the gas-phase dissociative ionization e⁻ + Zn(allyl) → Zn⁺ + allyl + 2 e⁻ by CCSD(T)//ωB97X-D3(BJ) (remark: not checked against measurements) -> thermochemical threshold energy at 0 K 9.53 eV
two-atom system of uncharged Y and Ta in free space, lowest state identified, spin-unrestricted SCF by scalar-relativistic r2SCAN -> net number of unpaired spins (0.35 Å apart) 4, net number of unpaired spins (0.4 Å apart) 0.00, net number of unpaired spins (0.45 Å apart) 0.00, net number of unpaired spins (0.5 Å apart) 0.00, net number of unpaired spins (0.6 Å apart) 0.00, net number of unpaired spins (0.7 Å apart) 0.00
corundum (alumina), Cd_Al, charge -1, atom: O with 3 Al at 1.81 to 1.93 Å and 1 Cd at 2.32 Å, 2.3 Å from the defect by r²SCAN -> Bader charge of O (ground state) -1.62 e, change in the Bader charge of O (from the perfect crystal) 0.05 e
H3PO4-assisted hydrolysis of the Si–N bond in the silicon nitride cluster model Si(NH2)3-NHSi(OH)3 in aqueous solution, 3 additional explicit H₂O, etchant at 1 mol L⁻¹, associative reaction path by r2SCAN-D4/SMD//B3LYP-D4 (remark: this method missed its lab check; probably overstates the barrier, as another protonated group would leave first; another path, with a much lower barrier, may be taken instead; ωB97M-V's Si-N barriers are far below those from measured etch rates) -> Gibbs energy barrier at 25 °C (largest rise from the reactants or any minimum reached first, even off the path) 88.8 kJ/mol, log10 of the Eyring rate per bond in s⁻¹ (25 °C, 1 mol/L of etchant) -2.8
CsCl-type RhAl(110) with an ordered adlayer of one O atom per primitive surface cell, (1×1) slab by r²SCAN (remark: the layer's order was imposed) -> mean Al-O bond length between added atoms and the substrate 1.77 Å, mean Rh-O bond length between added atoms and the substrate 2.20 Å
diamond cubic Si in Fd-3m, interstitial As, net spin 0 μB at charge +1 and 1 μB at charge 0 by HSE (remark: such values missed their lab check) -> relaxation energy (charge +1, from the geometry of charge 0) 0.30 eV, relaxation energy (charge 0, from the geometry of charge +1) 0.31 eV
adsorbed O atom (O_ad) on free-standing monolayer 1T-PtSe2 by r2SCAN+rVV10 (remark: not checked against measurements) -> binding energy of the free neutral atom to the sheet (positive if bound) 3.40 eV
rhodium (Rh) in Fm-3m, freestanding (100) thin film (t = 1.14 nm), slab of 6 atomic layers, ordered F adlayer (6.9 atoms/nm²) on the top surface by PBEsol on rescaled r2SCAN geometries (remark: not checked against measurements) -> adsorption energy per F atom (against ½ F2, negative if bound, without zero-point energy) -2.82 eV